Simulation summary

We ran r2SCAN meta-GGA on MgNiO2 (space group #12) (remark: not the ground state) and found that its net moment is 0.00 μB/atom.
We ran PET-OMat-S (machine-learned potential) on CoCu (space group #194) and found that its bulk modulus is 170 GPa.